Simulation summary

Crystal & Space group & Method & Result \\
\hline
Ag2 Ga8 Zn1 & C2/m & DFT (r2SCAN) & plasma frequency 5.77 eV; rms Fermi velocity 9.09 ×10⁵ m/s; resistivity times mean free path 14.3 ×10⁻¹⁶ Ω m²; lowest plasma frequency 5.06 eV; highest plasma frequency 6.47 eV; resistivity times mean free path along best axis 11.5 ×10⁻¹⁶ Ω m² \\
I8 In2 Mn3 & C2/m & r2SCAN+U+rVV10 & net moment 0.00 μB per atom \\
I3 Si1 & R-3 & r2SCAN+rVV10 & bulk over shear modulus 1.51; longitudinal sound speed 2.00 km/s; transverse sound speed 1.18 km/s; mean sound speed 1.31 km/s; Debye temperature 113 K; minimum lattice thermal conductivity 0.20 W/(m K) \\
In5 Rh1 Yb1 & P4/mmm & DFT (r2SCAN) & colour CIELAB (L*) 83; colour CIELAB (a*) 1; colour CIELAB (b*) 0.00; colour CIELAB (C*) 1 \\
Ag2 Cl4 Rb1 Tl1 & I222 & hybrid DFT (HSE06) & calculated least direct gap 3.62 eV; calculated band gap with spin-orbit coupling 2.95 eV; calculated least direct gap with spin-orbit coupling 3.47 eV \\
Sr2MgIr2 & Immm & DFT (r2SCAN) & reflectance (450 nm) 41 %; reflectance (550 nm) 45 %; reflectance (633 nm) 47 %; reflectance (650 nm) 47 % \\
Ba1 In3 La2 & P4/mmm & DFT (r2SCAN) & colour CIELAB (L*) 83; colour CIELAB (a*) -4; colour CIELAB (b*) 5; colour CIELAB (C*) 6 \\
Bi2ZnPdO6 & R3 & hybrid DFT (HSE06) & calculated least direct gap 1.90 eV; calculated band gap with spin-orbit coupling 1.75 eV; calculated least direct gap with spin-orbit coupling 1.85 eV \\
C1 Ga1 Ti3 & P2/m & DFT (r2SCAN) & reflectance (450 nm) 49 %; reflectance (550 nm) 50 %; reflectance (633 nm) 51 %; reflectance (650 nm) 51 % \\
Al1 Au5 Pd6 & Cmmm & DFT (r2SCAN) & volume 15.9 Å³ per atom \\
KEu4F10 & I4/m & DFT (r2SCAN) & states at the Fermi level per eV per atom of its element (Eu 5d) 0.005; states at the Fermi level per eV per atom of its element (Eu 4f) 4.02; states at the Fermi level per eV per atom of its element (F 2p) 0.031 \\
Au1 Sr1 & P21/m & DFT (r2SCAN) & reflectance (450 nm) 32 %; reflectance (550 nm) 52 %; reflectance (633 nm) 62 %; reflectance (650 nm) 62 % \\